First-principles data

RuSrGe (P4/nmm) | r2SCAN+rVV10 | lowest energy change on exchanging the positions of two dissimilar atoms: 3.61 eV
RaS (Cmcm) | HSE06+D3 | formation energy: -2.2 eV per atom
MnTiO4 (Cmmm) | r2SCAN meta-GGA | maximum on-site magnetic moment: 2.49 Bohr magnetons | saturation magnetization: 0.00 T | energy gain of the FM state over the most stable alternative spin configuration: -11 meV per magnetic atom
Al₃ReTa₂ (P6₃/mmc) | r2SCAN meta-GGA | cell volume per atom: 16 Å3/atom
Sc₈BaAs₄Se₆ (P2/m) | r2SCAN meta-GGA | net magnetic moment μ: 0.0 μB/atom
Al₃CuY₂ (P6₃/mmc) | r2SCAN meta-GGA | compression modulus: 86 GPa
HfPd₅Mg₆Br₃₆ (P321) | HSEsol | cell volume per atom: 29 Å3/atom
Cu2O (Ima2), (110) surface | r2SCAN+U+rVV10 (remark: may be polar) | surface energy σ: 1.2 J m⁻²